First-principles data

Compound, Symmetry, Case, Theory, Remark, Result
Ba3ZrTi2O9, P4/mmm, -, r²SCAN, doubtful, hole conductivity effective mass (directional harmonic mean) 1.320 m_e
YScInN3, P3m1, "-3% uniaxial strain along [0001], other dimensions held", r²SCAN, -, hole conductivity effective mass (directional harmonic mean) 0.604 m_e
SrAl2SnO6, I-42m, -, r²SCAN, -, hole conductivity effective mass (directional harmonic mean) 1.271 m_e
Bi2ZrWO8, C2, -1.2% biaxial strain in the (010) plane, PBEsol, -, hole conductivity effective mass (directional harmonic mean) 0.651 m_e; energy relative to the unstrained structure 3.635 meV per atom; average of the two in-plane principal stresses (tension taken as positive) -3.434 GPa